First-principles data

At the optB88-vdW//rev-vdW-DF2 level, CH3C(O)2CHC(CH3)O adsorbed on Rh(211) (remark: the same calculation in rev-vdW-DF2 missed its lab check) shows a formation energy (against CH4(g), H2O(g) and H2(g)) of 4.38 eV. According to DD-PBE0, O interstitial in amorphous In-Ga-Zn-O (In:Ga:Zn = 2:1:3) (at a site where it rests at charge 0 as a peroxide ion, with O bonded to Zn at 2.14 Å, In at 2.27 Å, In at 2.34 Å, and O bonded to Zn at 2.06 Å, Zn at 2.07 Å, Ga at 2.23 Å, Fermi level at the conduction band minimum, against ½O2) (remark: a learned potential made the glass; not checked against measurements, and a related check on crystals missed; a single hole may be bound too weakly; one site in one model) has a formation energy (charge -1) of 0.03 eV. At the DFT-HSE06 level, a substitutional nitrogen impurity (N_O) in amorphous In-Ga-Zn-O of composition In:Ga:Zn = 2:1:2 (host O site with Ga/Zn/Zn/In neighbours originally at 1.94/1.98/1.99/2.22 Å, E$_{F}$ at CB minimum, w.r.t. ½N$_{2}$ and ½O$_{2}$) (remark: a learned potential made the glass; not checked against measurements, and a related check on crystals missed; one site in one model) shows a formation energy (charge -1) of 4.02 eV. At the optB88-vdW//rev-vdW-DF2 level, CH$_{3}$NC(CH$_{3}$)NC_ads on nickel (111) (remark: the same calculation in rev-vdW-DF2 missed its lab check) shows a formation energy (against CH4(g), NH3(g) and H2(g)) of 4.04 eV. According to r²SCAN+rVV10//rev-vdW-DF2, CH$_{3}$C(O)$_{2}$CHC(CH$_{3}$)O_ads on ruthenium (10$\bar{1}$5) (remark: the same calculation in rev-vdW-DF2 missed its lab check) has a formation energy (against CH4(g), H2O(g) and H2(g)) of 3.25 eV. At the RPBE//rev-vdW-DF2 level, SiIOC(CH$_{3}$)(CHC(CH$_{3}$)(O)) adsorption on Ni/Si-terminated NiSi(111) (remark: the same calculation in rev-vdW-DF2 missed its lab check) shows a formation energy (against CH4(g), H2O(g), SiH4(g), HI(g) and H2(g)) of 4.69 eV. According to optB88-vdW//rev-vdW-DF2, MoBr2 adsorbed on Si-terminated hexagonal MoSi2(10-11) (remark: the same calculation in rev-vdW-DF2 missed its lab check; some starts fell apart, so it may be short-lived) has a formation energy (against Mo(s), HBr(g) and H2(g)) of -2.34 eV. According to DFT-r2SCAN, F at an interstitial site in low-density amorphous InGaZnO$_{4}$, ρ = 5.53 g cm⁻³ (site occupied as fluoride at defect charge -1, F bound 2.01 Å from Ga and 2.26 Å from In, electron chemical potential at the CBM, ½F$_{2}$ reference state) (remark: a learned potential made the glass; not checked against measurements; one site in one model) has a formation energy (charge -1) of -3.38 eV. According to DFT-HSE06, molecular N$_{2}$ at an interstitial site in a-In-Zn-O (In:Zn atomic ratio 1:1) (at a void-edge site hosting molecular N$_{2}$ at q = 0, one N coordinated to In at 2.41 Å, the other not metal-coordinated, E$_{F}$ = E$_{C}$, N$_{2}$ gas reference) (remark: a learned potential made the glass; not checked against measurements; without dispersion; one site in one model) has a formation energy (charge 0) of 1.54 eV. At the r²SCAN+rVV10//rev-vdW-DF2 level, SiH$_{2}$Br(ads) on the mixed Sc–Si termination of ScSi(010) (unit cell edges c < a < b) (remark: the same calculation in rev-vdW-DF2 missed its lab check; a bond is so stretched that an adsorbate may be little more than its pieces; some starts fell apart, so it may be short-lived) shows a formation energy (against SiH4(g), HBr(g) and H2(g)) of -2.79 eV. At the RPBE//rev-vdW-DF2 level, Ti(N(CH3)2)3Cp adsorbed on Si-terminated C49-TiSi2(021) (axes a < c < b) (remark: the same calculation in rev-vdW-DF2 missed its lab check) shows a formation energy (against Ti(N(CH3)2)3Cp(g)) of 0.46 eV and a formation energy (against Ti(s), CH4(g), NH3(g) and H2(g)) of 12.29 eV. At the rev-vdW-DF2 level, Al(Me-amd) adsorbed on Al/Sc-terminated Al3Sc(111) (Me-amd: N,N'-dimethylacetamidinate) (remark: this method missed its lab check) shows a formation energy (against Al(s), CH4(g), NH3(g) and H2(g)) of 2.88 eV.